Calculated properties

When Sn3Te (space group P4/mmm) is calculated with HSEsol, the calculated band gap E_g is 0.00 eV.